With HSE06 (partly with r²SCAN force constants) + T-matrix and Boltzmann transport, we obtain for hafnium replacing carbon in 3C-silicon carbide (charge +2, Hf relaxed off the site, like an interstitial beside a vacancy, no free-carrier scattering, 1e20 defects/cm³) (remark: the same calculation in r2SCAN missed its lab check on dopants that give free carriers; the defect's scattering is probably a little low; may not be converged in the phonon mesh; from a small supercell, whose images affect the defect strongly) a lattice thermal conductivity at 300 K (with only the defect's force-constant change) of 201 W/(m K).